Relaxed structures from a DFT study of a regular Ge-O bond near the interface of HfO2 on Ge(001)

They can include metastable forms and reference structures, such as a clean host or a free molecule. Learned potentials proposed many of the starting structures, and made any amorphous part.

A reaction's end (Ge88H6Hf37O86), relaxed in r2SCAN:
217
Lattice="11.3521 0 0 0 11.3521 0 -0.0988 -0.4446 27.7928" pbc="T T T"
Ge 11.069 8.839 0.404
Ge 0.401 2.489 0.477
Ge 8.186 5.537 0.518
Ge 5.882 7.97 0.494
Ge 2.704 0.069 0.591
Ge 8.74 0.029 0.652
Ge 5.14 3.255 0.66
Ge 3.333 5.029 0.677
Ge 9.841 7.058 1.652
Ge 7.087 9.822 1.705
Ge 4.226 1.398 1.938
Ge 1.309 9.926 1.932
Ge 10.101 1.434 2.038
Ge 1.488 4.115 1.96
Ge 6.958 4.124 2.037
Ge 4.23 6.921 1.953
Ge 11.3 5.635 3.145
Ge 2.776 8.438 3.246
Ge 8.495 8.44 3.227
Ge 5.676 11.24 3.202
Ge 8.513 2.772 3.346
Ge 2.798 2.692 3.454
Ge 5.659 5.619 3.464
Ge 0.013 11.283 3.479
Ge 7.09 1.282 4.685
Ge 9.919 4.254 4.702
Ge 1.365 6.997 4.654
Ge 9.877 9.823 4.744
Ge 4.233 9.861 4.672
Ge 4.226 4.156 4.801
Ge 7.1 7.077 4.761
Ge 1.413 1.33 4.892
Ge 8.476 -0.092 6.144
Ge 5.682 2.716 6.133
Ge 2.778 5.603 6.122
Ge 11.322 8.399 6.117
Ge 5.641 8.469 6.143
Ge 11.307 2.809 6.173
Ge 8.508 5.646 6.161
Ge 2.859 11.239 6.203
Ge 7.079 4.175 7.538
Ge 4.194 7.027 7.535
Ge 4.28 1.332 7.598
Ge 9.881 1.35 7.562
Ge 1.394 4.213 7.582
Ge 9.927 7.029 7.602
Ge 1.387 9.806 7.553
Ge 7.067 9.875 7.574
Ge 11.317 -0.103 8.943
Ge 5.615 5.588 8.929
Ge 5.677 -0.088 9.019
Ge 2.826 2.775 8.966
Ge 8.493 2.792 8.987
Ge -0.013 5.608 9.013
Ge 2.778 8.403 8.997
Ge 8.511 8.488 8.987
Ge 1.389 1.322 10.323
Ge 7.044 7.041 10.293
Ge 7.099 1.357 10.403
Ge 4.2 4.214 10.419
Ge 9.951 4.172 10.42
Ge 4.208 9.832 10.373
Ge 1.352 7.028 10.475
Ge 9.935 9.882 10.47
Ge 2.787 -0.077 11.744
Ge 8.517 5.712 11.691
Ge 0.014 2.673 11.81
Ge 5.636 2.755 11.773
Ge 5.607 8.381 11.751
Ge 8.564 0.023 11.866
Ge 2.717 5.566 11.885
Ge -0.015 8.464 11.959
Ge 7.214 4.144 13.007
Ge 7.033 9.911 13.054
Ge 4.146 1.373 13.163
Ge 4.172 6.98 13.238
Ge 1.292 4.13 13.316
Ge 9.875 7.004 13.337
Ge 1.466 9.926 13.324
Ge 10.016 1.34 13.412
Ge 5.879 5.644 14.292
Ge 5.5 -0.169 14.427
Ge 8.987 3.317 14.455
Ge 10.745 5.069 14.518
Ge 8.177 8.371 14.529
Ge 3.17 8.744 14.629
Ge 2.605 2.534 14.69
O 6.757 7.221 14.687
Ge 0.256 0.062 14.905
O 4.371 10.012 15.228
O 1.493 1.301 15.527
H 6.315 0.487 15.557
O 5.846 5.193 16.004
H 11.173 5.292 15.957
O 3.518 2.832 16.131
O 8.386 3.071 16.093
O 2.583 8.453 16.231
O 7.979 8.817 16.239
O 10.907 10.749 16.343
O 2.991 5.618 16.358
H 10.333 2.478 16.524
H 11.008 2.184 16.69
O 8.458 5.948 16.669
Hf 6.577 7.116 16.843
O 0.015 7.888 17.011
O 4.954 8.063 17.183
O 4.343 0.538 17.353
Hf 1.822 6.889 17.424
O 8.117 0.484 17.496
O 5.718 3.02 17.546
Hf 7.418 4.183 17.456
Hf 3.95 4.382 17.562
Hf 4.032 9.808 17.561
O 2.093 10.635 17.554
Hf 2.447 1.289 17.747
O 0.25 5.61 17.893
Hf 6.24 1.108 17.974
O 2.176 3.311 18.125
Hf 0.257 9.684 18.057
Hf 9.824 6.687 18.169
Hf 8.178 9.803 18.158
O 6.116 10.282 18.198
O 5.819 5.616 18.353
O 7.581 7.709 18.52
O 0.518 1.164 18.622
Hf 9.754 1.511 18.559
O 9.854 8.585 18.816
O 8.027 2.692 18.917
O 2.784 5.66 18.904
O 1.851 8.306 18.905
O 9.869 10.86 18.88
O 10.454 3.454 18.994
O 8.307 5.242 18.955
Hf 0.889 4.279 19.31
O 3.954 9.867 19.576
O 2.903 1.113 19.778
O 5.772 0.966 19.87
O 4.241 3.751 19.888
Hf 6.771 6.435 19.923
O 0.604 10.197 20.079
O 7.75 10.166 20.137
O 10.247 6.097 20.163
Hf 9.062 4.031 20.458
O 5.958 8.155 20.514
O 10.076 1.36 20.634
Hf 5.744 10.233 20.577
Hf 1.012 0.848 20.689
O 1.254 2.872 20.834
Hf 2.418 9.089 20.757
Hf 4.447 2.078 20.915
Hf 3.402 5.421 20.864
O 1.251 5.443 21.029
Hf 9.575 10.381 20.984
O 7.856 5.452 21.329
O 3.35 7.349 21.336
O 5.371 5.772 21.474
O 10.452 3.935 21.918
Hf 10.976 6.729 21.935
O 9.541 8.555 21.906
O 8.058 3.014 22.028
O 4.184 9.546 22.044
O 2.027 10.829 22.005
O 0.9 8.303 22.141
O 5.438 0.321 22.226
O 10.91 -0.157 22.383
O 8.37 0.137 22.364
Hf 5.167 7.756 22.405
O 3.22 1.748 22.485
O 5.347 3.152 22.524
Hf 1.016 3.888 22.634
O 3.045 4.401 22.562
Hf 9.666 1.84 22.744
O 6.758 9.21 22.727
Hf 6.788 4.5 22.756
Hf 3.657 -0.125 23.304
O 0.353 2.042 23.386
O 9.535 6.426 23.36
O 6.767 6.69 23.383
O 0.64 5.722 23.529
Hf 0.61 9.856 23.462
Hf 6.812 -0.198 23.742
Hf 8.384 8.19 23.652
Hf 3.86 3.207 23.998
O 4.596 7.479 24.33
O 2.447 9.869 24.312
O 9.539 3.396 24.416
O 10.335 9.044 24.444
O 9.294 0.97 24.616
O 5.013 10.421 24.626
O 6.722 1.616 24.746
O 1.863 3.684 24.677
O 7.373 4.538 24.721
O 3.111 1.393 24.928
O 4.858 4.721 24.852
O 7.978 9.875 24.897
O 0.299 -0.155 25.142
Hf 9.37 5.375 25.07
Hf 1.134 1.712 25.238
Hf 6.073 6.295 25.298
Hf 1.448 5.73 25.445
O 8.13 6.992 25.474
Hf 8.258 2.429 25.636
Hf 3.683 8.869 25.562
Hf 9.723 10.622 25.589
O 2.182 7.527 25.694
O 10.998 5.736 26.167
O 11.17 2.463 26.642
O 5.24 7.816 26.65
O 8.626 4.116 26.947
O 2.573 4.95 26.929
H 0.284 8.05 26.874
O 8.5 0.594 26.983
H 5.514 2.416 27.041
O 3.39 9.953 27.24
O 1.569 0.896 27.579
O 6.695 6.059 27.611
O 9.85 9.779 27.585

A reaction's end (Ge88H6Hf37O86), relaxed in r2SCAN:
217
Lattice="11.3521 0 0 0 11.3521 0 -0.0988 -0.4446 27.7928" pbc="T T T"
Ge 11.073 8.857 0.408
Ge 0.42 2.504 0.473
Ge 8.197 5.544 0.525
Ge 5.896 7.974 0.495
Ge 2.718 0.082 0.59
Ge 8.744 0.051 0.655
Ge 5.168 3.27 0.665
Ge 3.365 5.043 0.655
Ge 9.845 7.078 1.655
Ge 7.096 9.836 1.703
Ge 4.244 1.412 1.933
Ge 1.508 4.145 1.937
Ge 1.318 9.943 1.932
Ge 10.114 1.453 2.035
Ge 4.239 6.933 1.953
Ge 6.974 4.138 2.053
Ge 11.314 5.656 3.138
Ge 2.788 8.456 3.248
Ge 8.504 8.461 3.231
Ge 5.689 11.255 3.204
Ge 2.817 2.723 3.438
Ge 8.532 2.787 3.358
Ge 0.023 -0.051 3.481
Ge 5.668 5.637 3.471
Ge 7.102 1.295 4.694
Ge 9.941 4.278 4.703
Ge 1.374 7.016 4.654
Ge 4.244 9.881 4.673
Ge 4.238 4.171 4.811
Ge 7.109 7.099 4.762
Ge 9.886 9.842 4.75
Ge 1.431 1.364 4.875
Ge 5.699 2.733 6.145
Ge 2.783 5.62 6.126
Ge -0.017 8.421 6.122
Ge 5.652 8.489 6.146
Ge 2.873 -0.074 6.192
Ge 8.486 -0.077 6.16
Ge 11.327 2.832 6.172
Ge 8.521 5.669 6.156
Ge 7.104 4.198 7.543
Ge 4.196 7.05 7.531
Ge 1.393 9.858 7.54
Ge 4.288 1.353 7.611
Ge 9.899 1.381 7.559
Ge 1.406 4.231 7.598
Ge 9.933 7.049 7.605
Ge 7.066 9.893 7.591
Ge 5.613 5.599 8.916
Ge -0.02 -0.056 8.952
Ge 5.681 -0.066 9.041
Ge 2.842 2.797 8.99
Ge 8.52 2.81 8.998
Ge -0.018 5.621 9.024
Ge 2.794 8.469 8.969
Ge 8.52 8.503 8.998
Ge 7.046 7.034 10.281
Ge 1.437 1.316 10.36
Ge 7.105 1.398 10.408
Ge 4.27 4.195 10.438
Ge 1.357 7.098 10.412
Ge 4.192 9.87 10.405
Ge 9.976 4.173 10.468
Ge 9.941 9.924 10.464
Ge 8.463 5.676 11.702
Ge 5.639 8.422 11.725
Ge 2.882 0.031 11.842
Ge 2.766 5.657 11.761
Ge 8.541 0.045 11.866
Ge 0.073 2.664 11.874
Ge 5.608 2.665 11.863
Ge -0.017 8.502 11.929
Ge 7.213 4.093 13.085
Ge 6.926 10.029 13.083
Ge 1.318 4.332 13.202
Ge 4.192 7.021 13.172
Ge 9.762 7.113 13.238
Ge 1.442 9.972 13.314
Ge 9.989 1.35 13.436
Ge 3.884 1.693 13.401
Ge 5.831 5.627 14.295
Ge 5.326 -0.025 14.416
Ge 10.705 5.233 14.387
Ge 8.067 8.435 14.5
Ge 9.072 3.349 14.562
Ge 3.148 8.754 14.57
O 6.728 7.196 14.716
Ge 0.055 -0.092 14.945
O 4.359 9.98 15.235
Ge 2.217 3.899 15.431
H 6.263 0.465 15.569
O 1.174 1.184 15.734
H 0.731 2.05 15.687
H 11.165 5.597 15.786
O 5.75 5.196 16.03
H 0.834 3.572 16.102
O 3.449 2.845 16.163
O 2.625 8.312 16.174
O 8.678 3.02 16.27
O 2.813 5.377 16.273
O 7.944 8.769 16.252
O 10.7 10.574 16.38
O 8.431 5.881 16.693
Hf 6.574 7.077 16.851
O 0.046 7.85 17.03
O 4.292 0.493 17.324
O 4.907 7.941 17.27
Hf 1.807 6.896 17.437
O 8.111 0.457 17.526
O 5.778 2.957 17.515
Hf 7.51 4.132 17.498
Hf 4.018 9.728 17.517
O 2.063 10.564 17.479
Hf 2.411 1.239 17.692
Hf 4.108 4.263 17.711
Hf 6.196 0.998 17.907
O 0.283 5.584 17.922
Hf 0.231 9.664 18.073
Hf 8.19 9.768 18.142
O 6.098 10.215 18.112
O 2.257 3.264 18.222
Hf 9.835 6.648 18.181
O 5.874 5.525 18.392
O 7.588 7.67 18.531
O 0.477 1.147 18.59
Hf 9.723 1.498 18.58
O 2.919 5.676 18.837
O 9.848 8.561 18.77
O 1.856 8.254 18.913
O 8.039 2.695 18.996
O 10.457 3.437 18.98
O 8.349 5.222 18.989
O 9.848 10.846 18.961
Hf 0.893 4.214 19.306
O 3.943 9.832 19.547
O 5.744 0.901 19.814
O 2.88 1.068 19.755
O 4.305 3.714 19.83
Hf 6.797 6.409 19.946
O 0.676 10.184 20.043
O 7.702 10.128 20.115
O 10.251 6.128 20.174
Hf 9.068 3.998 20.494
O 5.945 8.119 20.519
O 10.048 1.396 20.649
Hf 5.712 10.193 20.57
Hf 1.001 0.813 20.673
O 1.242 2.832 20.839
Hf 3.418 5.426 20.829
Hf 2.424 9.077 20.759
Hf 4.448 2.021 20.884
O 1.278 5.418 20.974
Hf 9.486 10.398 21.034
O 7.854 5.416 21.361
O 3.339 7.321 21.364
O 5.372 5.749 21.484
O 10.476 3.955 21.929
Hf 10.991 6.717 21.942
O 9.519 8.56 21.911
O 4.178 9.522 22.036
O 2.022 10.814 22.008
O 8.075 3.008 22.084
O 0.89 8.305 22.134
O 5.428 0.299 22.201
O 10.912 -0.155 22.358
O 8.345 0.144 22.366
Hf 5.17 7.732 22.419
O 3.225 1.719 22.459
O 5.364 3.099 22.46
O 3.069 4.345 22.49
Hf 1.045 3.872 22.625
O 6.753 9.198 22.731
Hf 9.683 1.851 22.769
Hf 6.76 4.478 22.791
Hf 3.649 -0.142 23.302
O 0.364 2.046 23.403
O 9.571 6.429 23.383
O 6.785 6.684 23.389
O 0.707 5.72 23.501
Hf 0.606 9.858 23.459
Hf 8.389 8.185 23.664
Hf 6.795 -0.204 23.754
Hf 3.886 3.171 23.947
O 4.603 7.468 24.339
O 2.443 9.854 24.311
O 9.566 3.392 24.434
O 10.332 9.055 24.443
O 9.274 0.97 24.61
O 1.912 3.674 24.648
O 5.014 10.412 24.617
O 6.705 1.622 24.736
O 7.404 4.521 24.75
O 4.939 4.714 24.679
O 3.136 1.37 24.904
O 7.975 9.878 24.896
O 0.295 -0.145 25.131
Hf 9.39 5.364 25.089
Hf 1.16 1.708 25.249
Hf 6.097 6.293 25.304
Hf 1.488 5.721 25.431
O 8.139 6.987 25.478
Hf 8.245 2.441 25.636
Hf 3.686 8.861 25.574
Hf 9.72 10.632 25.594
O 2.188 7.525 25.701
O 11.042 5.712 26.152
O 11.205 2.483 26.631
O 5.252 7.815 26.646
O 2.688 4.947 26.864
H 0.271 8.059 26.872
O 8.499 0.611 26.976
H 5.55 2.453 27.04
O 8.652 4.117 26.958
O 3.395 9.962 27.231
O 1.587 0.907 27.56
O 6.699 6.052 27.599
O 9.854 9.8 27.58

A reaction's end (Ge88H6Hf37O86), relaxed in HSE06:
217
Lattice="11.3521 0 0 0 11.3521 0 -0.0988 -0.4446 27.7928" pbc="T T T"
Ge 11.073 8.82 0.426
Ge 0.401 2.473 0.493
Ge 8.177 5.536 0.519
Ge 5.88 7.97 0.495
Ge 2.699 0.059 0.599
Ge 8.761 -0.005 0.661
Ge 5.12 3.256 0.671
Ge 3.315 5.031 0.687
Ge 9.835 7.043 1.666
Ge 7.088 9.812 1.713
Ge 4.219 1.39 1.946
Ge 1.311 9.917 1.947
Ge 1.483 4.103 1.975
Ge 6.952 4.118 2.038
Ge 4.232 6.916 1.959
Ge 10.103 1.417 2.051
Ge 11.296 5.625 3.155
Ge 8.492 8.429 3.236
Ge 5.678 11.236 3.204
Ge 8.51 2.764 3.345
Ge 2.779 8.429 3.254
Ge 2.796 2.682 3.465
Ge 5.658 5.612 3.468
Ge 0.017 11.273 3.495
Ge 7.09 1.276 4.687
Ge 9.916 4.245 4.706
Ge 1.365 6.989 4.656
Ge 9.876 9.813 4.75
Ge 4.235 9.855 4.674
Ge 4.226 4.148 4.804
Ge 7.098 7.069 4.769
Ge 1.413 1.323 4.906
Ge 8.476 -0.097 6.146
Ge 5.684 2.709 6.135
Ge 2.779 5.597 6.123
Ge 11.324 8.39 6.12
Ge 5.641 8.465 6.147
Ge 11.304 2.804 6.178
Ge 8.508 5.638 6.165
Ge 2.865 11.232 6.209
Ge 7.079 4.168 7.539
Ge 4.193 7.023 7.535
Ge 4.283 1.327 7.602
Ge 9.88 1.345 7.564
Ge 1.394 4.209 7.583
Ge 9.929 7.023 7.605
Ge 1.389 9.799 7.554
Ge 7.067 9.872 7.575
Ge 11.318 -0.108 8.939
Ge 5.615 5.584 8.925
Ge 5.679 -0.092 9.022
Ge 2.827 2.771 8.965
Ge 8.494 2.788 8.989
Ge -0.009 5.604 9.015
Ge 2.779 8.398 8.999
Ge 8.514 8.486 8.984
Ge 1.389 1.317 10.319
Ge 7.045 7.038 10.285
Ge 7.1 1.354 10.404
Ge 4.2 4.213 10.414
Ge 9.955 4.168 10.42
Ge 4.21 9.829 10.373
Ge 1.355 7.025 10.477
Ge 9.937 9.879 10.466
Ge 2.786 -0.081 11.742
Ge 8.523 5.715 11.681
Ge 5.613 8.378 11.745
Ge 0.016 2.668 11.807
Ge 5.633 2.753 11.767
Ge 8.569 0.023 11.862
Ge 2.724 5.565 11.885
Ge -0.013 8.465 11.954
Ge 7.217 4.144 12.987
Ge 7.037 9.91 13.045
Ge 4.142 1.375 13.157
Ge 4.182 6.98 13.235
Ge 1.298 4.124 13.307
Ge 9.876 7.009 13.327
Ge 1.464 9.925 13.324
Ge 10.02 1.337 13.41
Ge 5.901 5.651 14.284
Ge 5.498 -0.172 14.412
Ge 8.984 3.317 14.439
Ge 10.744 5.066 14.498
Ge 8.183 8.377 14.525
Ge 3.173 8.741 14.625
Ge 2.598 2.528 14.69
O 6.777 7.221 14.673
Ge 0.257 0.06 14.908
O 4.361 10.021 15.202
H 6.316 0.482 15.54
O 1.48 1.306 15.513
H 11.177 5.291 15.936
O 5.875 5.2 15.987
O 3.502 2.828 16.13
O 8.373 3.085 16.069
O 2.6 8.44 16.225
O 7.988 8.822 16.229
O 10.919 10.731 16.337
O 3.008 5.609 16.365
H 10.268 2.423 16.513
H 10.954 2.157 16.69
O 8.472 5.957 16.666
Hf 6.592 7.121 16.831
O 0.041 7.868 16.997
O 4.982 8.09 17.146
O 4.349 0.548 17.355
Hf 7.418 4.19 17.446
Hf 1.831 6.88 17.42
O 8.127 0.484 17.517
O 5.722 3.026 17.542
Hf 4.047 9.819 17.541
O 2.103 10.637 17.533
Hf 3.948 4.37 17.568
Hf 2.447 1.283 17.755
O 0.259 5.597 17.89
Hf 6.245 1.114 17.984
O 2.187 3.303 18.132
Hf 9.839 6.676 18.149
Hf 0.27 9.669 18.051
Hf 8.186 9.804 18.165
O 6.117 10.299 18.198
O 5.828 5.626 18.336
O 7.571 7.723 18.515
O 0.512 1.172 18.623
Hf 9.753 1.506 18.585
O 9.855 8.584 18.743
O 8.028 2.703 18.906
O 8.306 5.252 18.946
O 2.784 5.649 18.907
O 1.852 8.293 18.895
O 9.868 10.856 18.93
O 10.452 3.454 19
Hf 0.894 4.267 19.307
O 3.955 9.856 19.555
O 2.901 1.114 19.783
O 5.76 0.976 19.873
O 4.243 3.756 19.899
Hf 6.77 6.448 19.911
O 0.67 10.209 20.044
O 7.732 10.176 20.139
O 10.247 6.107 20.16
Hf 9.063 4.051 20.452
O 5.963 8.166 20.523
Hf 5.728 10.243 20.564
Hf 1.008 0.84 20.689
O 10.061 1.375 20.653
Hf 2.423 9.096 20.741
O 1.247 2.869 20.838
Hf 4.441 2.086 20.928
Hf 3.399 5.427 20.865
O 1.247 5.436 21.024
Hf 9.523 10.429 21.031
O 7.85 5.469 21.315
O 3.351 7.353 21.341
O 5.369 5.783 21.463
O 10.446 3.944 21.925
Hf 10.977 6.735 21.933
O 9.534 8.587 21.913
O 8.056 3.043 22.019
O 4.187 9.56 22.025
O 2.027 10.829 22.008
O 0.895 8.311 22.121
O 5.43 0.328 22.233
O 10.927 -0.146 22.367
O 8.363 0.174 22.392
Hf 5.163 7.768 22.4
O 3.218 1.752 22.493
O 5.343 3.16 22.54
Hf 1.014 3.898 22.628
O 3.041 4.403 22.558
Hf 6.782 4.521 22.742
O 6.758 9.224 22.743
Hf 9.657 1.879 22.76
Hf 3.65 -0.122 23.303
O 0.342 2.065 23.396
O 9.535 6.441 23.36
O 6.756 6.708 23.37
Hf 0.617 9.858 23.447
O 0.646 5.733 23.521
Hf 8.383 8.2 23.655
Hf 6.789 -0.208 23.759
Hf 3.849 3.223 24.002
O 4.599 7.497 24.33
O 2.453 9.853 24.299
O 9.505 3.4 24.423
O 10.346 9.052 24.439
O 9.355 0.975 24.638
O 5.003 10.437 24.631
O 1.853 3.695 24.676
O 7.35 4.588 24.7
O 6.771 1.595 24.787
O 3.096 1.406 24.927
O 4.835 4.734 24.865
O 7.996 9.893 24.894
O 0.323 -0.162 25.137
Hf 9.338 5.383 25.064
Hf 1.121 1.718 25.235
Hf 6.066 6.304 25.286
Hf 1.433 5.729 25.45
O 8.117 7.012 25.464
Hf 3.669 8.861 25.57
Hf 9.746 10.613 25.592
Hf 8.303 2.384 25.678
O 2.18 7.52 25.703
O 10.976 5.736 26.146
O 11.163 2.44 26.662
O 5.232 7.815 26.659
O 8.607 4.122 26.942
H 0.301 8.014 26.908
O 8.526 0.567 27.001
O 2.529 4.952 26.954
H 5.486 2.409 27.052
O 3.377 9.952 27.242
O 1.561 0.883 27.606
O 6.707 6.076 27.623
O 9.863 9.753 27.593

A reaction's end (Ge88H6Hf37O86), relaxed in HSE06:
217
Lattice="11.3521 0 0 0 11.3521 0 -0.0988 -0.4446 27.7928" pbc="T T T"
Ge 11.073 8.845 0.425
Ge 0.427 2.49 0.487
Ge 8.191 5.546 0.528
Ge 5.895 7.974 0.497
Ge 2.715 0.071 0.596
Ge 8.759 0.027 0.66
Ge 5.15 3.271 0.678
Ge 3.35 5.045 0.667
Ge 9.842 7.068 1.669
Ge 7.099 9.83 1.711
Ge 4.238 1.405 1.941
Ge 1.319 9.936 1.945
Ge 10.118 1.441 2.044
Ge 1.506 4.134 1.954
Ge 4.242 6.929 1.959
Ge 6.97 4.136 2.055
Ge 11.312 5.649 3.146
Ge 8.503 8.454 3.24
Ge 5.692 11.253 3.207
Ge 2.791 8.449 3.254
Ge 2.818 2.715 3.45
Ge 8.532 2.783 3.356
Ge 0.027 -0.056 3.494
Ge 5.669 5.632 3.476
Ge 7.105 1.293 4.694
Ge 9.94 4.272 4.706
Ge 1.376 7.01 4.657
Ge 4.247 9.877 4.675
Ge 4.242 4.166 4.816
Ge 7.109 7.095 4.769
Ge 9.887 9.835 4.756
Ge 1.431 1.359 4.888
Ge 5.704 2.728 6.148
Ge 2.786 5.617 6.128
Ge -0.013 8.415 6.125
Ge 5.653 8.487 6.15
Ge 2.879 -0.08 6.197
Ge 8.489 -0.078 6.161
Ge 11.327 2.83 6.176
Ge 8.524 5.664 6.16
Ge 7.108 4.195 7.545
Ge 4.197 7.049 7.532
Ge 1.395 9.854 7.542
Ge 4.293 1.351 7.613
Ge 9.9 1.379 7.562
Ge 1.409 4.228 7.598
Ge 9.938 7.044 7.608
Ge 7.068 9.893 7.589
Ge 5.617 5.598 8.913
Ge -0.017 -0.058 8.95
Ge 5.686 -0.068 9.042
Ge 2.845 2.795 8.988
Ge 8.527 2.812 9.002
Ge -0.01 5.619 9.026
Ge 2.798 8.467 8.973
Ge 8.525 8.505 8.992
Ge 7.051 7.037 10.272
Ge 1.443 1.312 10.358
Ge 7.111 1.395 10.406
Ge 4.274 4.194 10.432
Ge 1.363 7.095 10.417
Ge 4.198 9.869 10.405
Ge 9.989 4.171 10.472
Ge 9.945 9.921 10.461
Ge 8.477 5.687 11.688
Ge 5.648 8.42 11.721
Ge 2.891 0.031 11.842
Ge 2.777 5.654 11.764
Ge 8.548 0.043 11.863
Ge 0.082 2.658 11.876
Ge 5.606 2.659 11.853
Ge -0.011 8.503 11.926
Ge 7.213 4.101 13.047
Ge 6.929 10.032 13.077
Ge 1.33 4.323 13.202
Ge 4.204 7.023 13.172
Ge 9.768 7.118 13.235
Ge 1.445 9.974 13.309
Ge 9.992 1.347 13.434
Ge 3.879 1.707 13.402
Ge 5.858 5.636 14.285
Ge 5.322 -0.024 14.405
Ge 10.705 5.222 14.368
Ge 9.053 3.354 14.525
Ge 8.076 8.442 14.497
Ge 3.148 8.752 14.568
O 6.749 7.199 14.703
Ge 0.063 -0.092 14.946
O 4.348 9.988 15.216
Ge 2.217 3.893 15.437
H 6.266 0.456 15.558
O 1.168 1.184 15.734
H 0.733 2.048 15.683
H 11.155 5.573 15.776
O 5.787 5.2 16.011
H 0.829 3.579 16.1
O 3.443 2.842 16.163
O 8.617 3.046 16.215
O 2.632 8.301 16.167
O 7.95 8.778 16.243
O 2.822 5.364 16.275
O 10.721 10.554 16.371
O 8.443 5.896 16.697
Hf 6.588 7.084 16.839
O 0.061 7.829 17.022
O 4.926 7.962 17.237
O 4.296 0.5 17.327
Hf 1.813 6.885 17.432
O 8.123 0.459 17.549
O 5.773 2.961 17.52
Hf 7.499 4.142 17.486
Hf 4.031 9.737 17.5
O 2.073 10.563 17.466
Hf 2.41 1.23 17.7
Hf 4.101 4.251 17.721
Hf 6.201 1.003 17.914
O 0.289 5.573 17.924
Hf 0.243 9.644 18.067
Hf 8.196 9.767 18.149
O 6.101 10.23 18.108
O 2.26 3.256 18.221
Hf 9.845 6.636 18.169
O 5.872 5.533 18.378
O 7.574 7.684 18.529
O 0.472 1.155 18.597
Hf 9.721 1.49 18.616
O 9.847 8.555 18.721
O 2.917 5.666 18.839
O 1.853 8.238 18.905
O 8.039 2.709 18.982
O 10.449 3.436 18.983
O 8.341 5.233 18.982
O 9.853 10.834 19.001
Hf 0.891 4.199 19.305
O 3.946 9.819 19.53
O 5.734 0.907 19.817
O 2.88 1.068 19.761
O 4.299 3.717 19.837
Hf 6.79 6.418 19.935
O 0.737 10.192 20.009
O 7.686 10.139 20.115
O 10.247 6.126 20.175
Hf 9.062 4.016 20.488
O 5.95 8.127 20.531
Hf 5.697 10.199 20.56
Hf 1.001 0.802 20.673
O 10.02 1.408 20.665
Hf 2.429 9.077 20.745
O 1.231 2.825 20.842
Hf 3.412 5.428 20.831
Hf 4.444 2.025 20.895
O 1.273 5.406 20.969
Hf 9.441 10.428 21.071
O 7.841 5.427 21.349
O 3.337 7.321 21.371
O 5.366 5.757 21.476
O 10.467 3.955 21.933
Hf 10.988 6.718 21.942
O 9.509 8.584 21.92
O 4.179 9.529 22.021
O 2.022 10.809 22.011
O 8.069 3.033 22.079
O 0.88 8.309 22.116
O 5.418 0.3 22.205
O 10.924 -0.152 22.333
O 8.335 0.174 22.396
Hf 5.165 7.738 22.417
O 3.222 1.719 22.463
O 5.358 3.103 22.471
O 3.062 4.342 22.486
Hf 1.038 3.876 22.619
O 6.752 9.205 22.75
Hf 9.671 1.884 22.781
Hf 6.752 4.494 22.784
Hf 3.64 -0.143 23.301
O 0.351 2.061 23.409
O 9.568 6.443 23.384
O 6.773 6.691 23.382
Hf 0.607 9.858 23.445
O 0.704 5.724 23.494
Hf 8.387 8.192 23.669
Hf 6.775 -0.214 23.769
Hf 3.875 3.18 23.946
O 4.609 7.482 24.343
O 2.443 9.84 24.302
O 9.541 3.399 24.439
O 10.334 9.066 24.438
O 9.313 0.983 24.631
O 1.904 3.681 24.645
O 4.999 10.421 24.622
O 7.389 4.548 24.74
O 4.923 4.721 24.684
O 6.733 1.605 24.767
O 3.122 1.38 24.898
O 7.985 9.893 24.898
O 0.307 -0.148 25.122
Hf 9.367 5.371 25.085
Hf 1.149 1.712 25.245
Hf 6.091 6.298 25.298
Hf 1.476 5.718 25.435
O 8.126 7 25.47
Hf 3.674 8.854 25.58
Hf 9.732 10.632 25.596
Hf 8.265 2.42 25.66
O 2.188 7.516 25.703
O 11.024 5.716 26.135
O 11.211 2.468 26.651
O 5.243 7.81 26.656
O 2.647 4.947 26.888
H 0.281 8.029 26.9
O 8.514 0.593 26.99
O 8.638 4.125 26.957
H 5.522 2.446 27.052
O 3.385 9.957 27.235
O 1.581 0.891 27.584
O 6.71 6.069 27.612
O 9.863 9.783 27.586
